reaction Ni(Cp)* → Ni(cyclo[CCHCHCHCH])* + H* on Si-terminated NiSi2(111) precovered with 15.6 Ni per nm², 1.15 nm² cell by harmonic transition-state theory on RPBE//rev-vdW-DF2 -> log10 of the forward rate constant in s⁻¹ (200 °C) 0.0, log10 of the forward rate constant in s⁻¹ (300 °C) 2.2, log10 of the forward rate constant in s⁻¹ (400 °C) 3.7, log10 of the backward rate constant in s⁻¹ (300 °C, per site at unit coverages) 11.5
(101) surface of α-cristobalite SiO₂ with 4.9 Q³ silanols per nm², reaction O-GaEt2* + OH → O-GaEt(CH2CH2)* + H2O (hydrogen abstraction by a radical; following O-H* + GaEt3 → O-GaEt2* + C2H6; the grafted Ga is bonded to one O and one OH of the surface), 1.63 nm² cell by r2SCAN+rVV10 -> calculated gap of the thin slab with its surface states (before the step) 4.67 eV, calculated gap of the thin slab with its surface states (after the step, with any gaseous product gone) 2.38 eV
Al-for-Si substitution at the Ru(0001)/Si-terminated CoSi₂(111) CSL interface, one solute atom per 0.86 nm², matched at 7:13 surface cells, rotated by 5.2°, Ru strained by 2% and 2% by DFT (PBEsol) (remark: the same calculation in r2SCAN missed its lab check; an idealized interface, with no sites tried inside the Ru; the conductor would break within itself first) -> Rice-Wang change in the work of separation per solute atom (negative if embrittling) (solute on the Ru fracture surface) 1.55 eV
2×1-reconstructed (100) face of silicon with one hydrogen atom chemisorbed on every dimer atom, those unreacted Si-H bonds that were held in place (3 per cell) around the step Si-H* + Hf(MeCp)2Me(OMe) → Si-Hf(MeCp)2(OMe)* + CH4, 1.2 nm² cell by finite-field PBEsol (remark: not checked against measurements; the product may have lower forms; each bond is taken as a local mode) -> summed infrared intensity of their stretches (after the step, field normal to the surface) 29 km/mol
bare Ni(110), recoil ejection of Ni from the surface, kick along the outward normal to the Ni atom, which has 7 Ni-Ni bonds to the surface and is outermost, 0.68 nm² cell at 0 K, one trajectory after a recoil of 5.728 eV by r2SCAN molecular dynamics -> gain in potential energy (at 143.95 fs) 5.04 eV
ordered Hf₀.₅Zr₀.₅O₂ (space group Pc), Ga–W defect pair (Ga_Hf–W_Hf), polar orthorhombic phase, Hf and Zr in alternate (001) planes, charge -1, spin 1, about C1 symmetry, nucleus: Hf with 7 O at 2.04 to 2.26 Å, 3.53 Å from the atom with the most spin by PBEsol on HSE06 geometries (remark: hardly checked against measurements for such a metal; the isotropic part lacks core polarization) -> isotropic ¹⁷⁷Hf hyperfine coupling a 4.71 MHz, axial ¹⁷⁷Hf hyperfine coupling b (A∥ = a + 2b) 0.30 MHz
amorphous In-Ga-Zn oxide (In:Ga:Zn = 1:1:4), O atom (of those within 4 Å) whose 1s level changes most at interstitial H (charge -1) by HSE06 on r2SCAN geometries (remark: such values missed their lab check; a learned potential made the glass; some sites include a lasting rearrangement of the glass; most sites probably have a lower form) -> size of the quadrupole coupling C_Q of ¹⁷O (mean over the 5 sites where it's bonded to 1 In and 3 Zn) 2.95 MHz
perovskite BaTiO₃ with 1 Ti replaced by Zn and 2 Ba by La in a supercell of 8 formula units, lowest arrangement found, stress-free, space group Cm, pseudocubic axes a ≤ b ≤ c by DFT-LDA (remark: not checked against measurements; the cell is polar, so this may be a frozen ferroelectric's response; includes local shifts around the defects) -> ionic polarization from formal charges 16.9 μC/cm²
W occupying Al sites at the coincidence-lattice interface of RuAl(110) against N-terminated TiN(111), one solute atom per 1.64 nm², matched at 13:21 surface cells, rotated by 11.3°, TiN strained by 1.7% and -1.2% by RPBE (remark: not checked against measurements; an idealized interface, with no sites tried inside the TiN) -> segregation energy from a substitutional site in bulk RuAl (negative if bound) (most stable site) 0.03 eV
bulk iron (space group Im-3m), etch reaction Fe(s) + 2 HCl(g) + PMe3(g) → FeCl2(PMe3)(g) + H2(g) by r2SCAN+rVV10 -> overall reaction energy per atom removed -0.92 eV
HF/α-Al₂O₃(11̄02) adsorption system (6.6 molecules nm⁻², initially clean surface), reaction HF(g) → HF(surface, split or whole), 1.22 nm² cell by rev-vdW-DF2//r2SCAN+rVV10 (remark: not checked against measurements) -> mean reaction energy (from zero up to this coverage) -2.03 eV, mean reaction energy (from 4.1 per nm² up to this coverage) -1.90 eV
the first transition state in the aqueous cleavage of the W-O bond of WO2(OH)-OWO2OH (a cluster model of WO3) by H3PO4, 1 further explicit water, etchant at 1 mol/L, a path on which the metal first binds the new group; at this point: W-O forms by ωB97M-V/SMD//B3LYP-D4 -> W-O Wiberg bond order (bond to the leaving group) 0.91, intrinsic atomic orbital charge on the central W 2.14 e, intrinsic atomic orbital charge on the leaving O -0.82 e, W-O Wiberg bond order (forming bond) 0.06